transition-state theory on ωB97M-V//r2SCAN+rVV10 predicts that the etch step (*O)3Si(OH) + H2O(g) → (*O)2Si(OH)2 + *OH (H2O breaking the Si-O back bond) on α-cristobalite SiO2(101) with 4.9 single silanols per nm² (1.63 nm² cell) (remark: r2SCAN+rVV10 missed its lab check on barriers) has a log10 of the rate of crossing the barrier in s⁻¹ (from the gas at 1 Torr, per free site, 25 °C) of -16.6, a log10 of the rate of crossing the barrier in s⁻¹ (from the gas at 1 Torr, per free site, 250 °C) of -8.9, a log10 of the rate of crossing the barrier in s⁻¹ (from the gas at 1 Torr, per free site, 600 °C) of -4.6, a log10 of the rate constant of crossing the barrier in s⁻¹ (from the adsorbed state, 25 °C) of -15.7, a log10 of the rate constant of crossing the barrier in s⁻¹ (from the adsorbed state, 250 °C) of -3.8 and a log10 of the rate constant of crossing the barrier in s⁻¹ (from the adsorbed state, 600 °C) of 2.6.
transition-state theory on rev-vdW-DF2//r2SCAN+rVV10 gives the reaction Ga(CH3)3(g) + H* → Ga(CH3)2* + CH4(g) (exchange with a surface group; the two bonds swap partners) at a surface Si atom on H-terminated Si(001)-(2×1) (2.36 nm² cell) (remark: not checked against measurements) a log10 of the rate of crossing the barrier in s⁻¹ (from the gas at 1 Torr, per free site, 400 °C) of -3.7, a log10 of the rate of crossing the barrier in s⁻¹ (from the gas at 1 Torr, per free site, 600 °C) of -2.6, a log10 of the rate of crossing the barrier in s⁻¹ (from the gas at 1 Torr, per free site, 800 °C) of -1.8, a log10 of the rate of crossing the barrier in s⁻¹ (from the gas at 1 Torr, per free site, 1000 °C) of -1.3, a log10 of the rate constant of crossing the barrier in s⁻¹ (from the adsorbed state, 400 °C) of 4.5 and a log10 of the rate constant of crossing the barrier in s⁻¹ (from the adsorbed state, 600 °C) of 6.2.